Computed values

orthorhombic RhPSe in Pca2_1; r2SCAN+rVV10; mass density 7.19 g cm⁻³; decomposition energy ΔEd (compound minus competing phases) -136 meV per atom; energy of cohesion 4.80 eV atom⁻¹; vs experiment: RhPSe (pyrite type, P213): density 7.26 g/cm³ (298 K, ordered, X-ray density)